First-principles data

gaseous Os(OH)3 (name: trihydroxoosmium) was studied in binary-encounter-Bethe (BEB) theory on Hartree-Fock orbitals with an ωB97M-V threshold (remark: not checked against measurements; Hartree-Fock's electronic state may differ from DFT's), where its total electron-impact ionization cross section at 70 eV equals 10.4 Å², its total electron-impact ionization cross section at 100 eV equals 10.5 Å², its total electron-impact ionization cross section at 200 eV equals 8.93 Å², its total electron-impact ionization cross section at 500 eV equals 5.56 Å² and its total electron-impact ionization cross section at 1000 eV equals 3.45 Å².